Simulation summary

DFT (r2SCAN) predicts that IrMg2Pd in No. 123 has a formation energy per atom of -0.55 eV atom⁻¹.
r2SCAN+rVV10 gives La4P2Te in No. 166 a formation energy per atom of -1.58 eV atom⁻¹.
DFT (r2SCAN) gives SrMg16Al12 in R3m a formation energy per atom of -0.03 eV atom⁻¹.
DFT (r2SCAN) gives AuCa6In5 in No. 65 a formation energy per atom of -0.61 eV atom⁻¹.
DFT (r2SCAN) predicts that MgPd3Sb2 in No. 12 has a formation energy per atom of -0.46 eV atom⁻¹.
DFT (r2SCAN) gives La7Zn in No. 225 a formation energy per atom of -0.02 eV atom⁻¹.
DFT (r2SCAN) gives indium oxyhydroxide (InO(OH)) in No. 198 a formation energy per atom of -1.54 eV atom⁻¹.
r2SCAN+rVV10 gives Ac2BrNS in No. 12 a formation energy per atom of -2.15 eV atom⁻¹.
DFT (r2SCAN) gives Mg4Pt2InGa in P-6m2 a formation energy per atom of -0.64 eV atom⁻¹.
DFT (r2SCAN) predicts that FeY2Zn in No. 123 has a formation energy per atom of -0.07 eV atom⁻¹.
DFT (r2SCAN) gives Ba5O11Sb2 in No. 15 a formation energy per atom of -2.44 eV atom⁻¹.
r2SCAN+U predicts that CuF6InLi in No. 102 has a formation energy per atom of -2.58 eV atom⁻¹.
r2SCAN+rVV10 gives Se3SnTl4 in No. 140 a formation energy per atom of -0.41 eV atom⁻¹.
DFT (r2SCAN) predicts that lithium tungsten oxide-IV has a formation energy per atom of -2.42 eV atom⁻¹. Measurements on Li2WO4 (hexagonal, R-3) find a formation enthalpy of -1603.7 kJ/mol (298 K).
r2SCAN+rVV10 gives AgCsK2S2 in No. 58 a formation energy per atom of -1.05 eV atom⁻¹.
DFT (r2SCAN) gives AuIrS2 in No. 13 a formation energy per atom of -0.36 eV atom⁻¹.